Calculations on the reaction Cl(g) → Cl(surface) on Cl-covered CoSi₂(111), Si-Co-Si trilayer terminated (3.6 Cl per nm², starting from the bare surface) (1.10 nm^2 surface supercell) with r2SCAN+rVV10 (remark: not checked against measurements) yield an average ΔE of reaction over the coverage range from zero to the present coverage of -3.55 eV.
Calculations on the reaction H2O(g) → O(surface) + H2(g) on Cl-passivated Ge(100)-(2×1), one Cl per dimer atom, with 6.3 O per nm² adsorbed (1.28 nm^2 surface supercell) with r2SCAN+rVV10 (remark: this method missed its lab check on metals; a rebuilt layer, which a real surface needn't reach) yield an average ΔE of reaction over the coverage range from zero to the present coverage of -0.04 eV.
With rev-vdW-DF2//r2SCAN+rVV10, we obtain for the reaction N(surface) + 3 HF(g) → 3 F(surface) + NH3(g) on formerly bare c-TaN(100) after exchanging 7.8 N per nm² for F at 3 F per N (0.77 nm^2 surface supercell) (remark: not checked against measurements; a rebuilt layer, which a real surface needn't reach; r2SCAN+rVV10's magnetism here may be an artefact; the slab may be too thin; the starting surface has a lower form) an average ΔE of reaction over the coverage range from zero to the present coverage of -3.50 eV and a coverage-averaged reaction energy, 5.2 nm⁻² → this coverage of -3.82 eV.
With RPA@PBEsol//r2SCAN+rVV10, we obtain for the reaction HCl(g) → HCl(surface, split or whole) on Si(111), with one H on each top Si atom, after adsorbing 1.7 HCl per nm² (1.15 nm² cell) (remark: r2SCAN+rVV10 missed its lab check on metals; a rebuilt layer, which a real surface needn't reach) an average ΔE of reaction over the coverage range from zero to the present coverage of -0.39 eV.
Calculations on the reaction 1/2 O2(g) → O(surface) on O adsorbed on clean Ir(100), coverage 3.4 nm⁻² (1.18 nm^2 surface supercell) with r2SCAN+rVV10 (remark: this method missed its lab check) yield an average ΔE of reaction over the coverage range from zero to the present coverage of -2.19 eV and a coverage-averaged reaction energy, 0.9 nm⁻² → this coverage of -2.22 eV.
Calculations on the reaction O(surface) + 2 HBr(g) → 2 Br(surface) + H2O(g) on initially clean rutile GeO₂(110) with 2.8 O atoms per nm² each replaced by 2 Br atoms (1.07 nm^2 surface supercell) with rev-vdW-DF2//r2SCAN+rVV10 (remark: not checked against measurements; sensitive to the slab's thickness) yield an average ΔE of reaction over the coverage range from zero to the present coverage of -0.94 eV and a coverage-averaged reaction energy, 1.9 nm⁻² → this coverage of -0.53 eV.
With r2SCAN+rVV10, we obtain for the reaction O(surface) + Br2(g) → 2 Br(surface) + 1/2 O2(g) on initially clean α-Al₂O₃(1-102) surface with 0.8 O atoms per nm² each replaced by 2 Br (1.22 nm^2 surface supercell) (remark: not checked against measurements) an average ΔE of reaction over the coverage range from zero to the present coverage of 0.30 eV.
With HSE06//r2SCAN+rVV10, we obtain for the reaction H(g) → H(surface) on (11-20) face of 4H-SiC, initially bare, after uptake of 1.9 H per square nanometre (1.07 nm^2 surface supercell) (remark: r2SCAN+rVV10 missed its lab check on metals) an average ΔE of reaction over the coverage range from zero to the present coverage of -3.53 eV.
Calculations on the reaction N(surface) + 3 HBr(g) → 3 Br(surface) + NH3(g) on initially bare GaN(10-10) after substitution of 1.0 N per nm², each by 3 Br (0.99 nm^2 surface supercell) with rev-vdW-DF2//r2SCAN+rVV10 (remark: not checked against measurements) yield an average ΔE of reaction over the coverage range from zero to the present coverage of -4.26 eV.
Calculations on the reaction O(surface) + 1/2 S2(g) → S(surface) + 1/2 O2(g) on initially bare tetragonal SrTiO3(001), SrO-ended, after replacing 2.5 O per nm² by S (1.21 nm² cell) with RPBE//r2SCAN+rVV10 (remark: not checked against measurements) yield an average ΔE of reaction over the coverage range from zero to the present coverage of 0.56 eV.
With r2SCAN+rVV10, we obtain for the reaction HCl(g) → Cl(surface) + 1/2 H2(g) on clean C(100)-(2×1) surface of diamond, with symmetric dimers, after uptake of 11.9 Cl atoms/nm² (1.01 nm^2 surface supercell) (remark: this method missed its lab check on metals; r2SCAN+rVV10's magnetism here may be an artefact) an average ΔE of reaction over the coverage range from zero to the present coverage of -0.52 eV.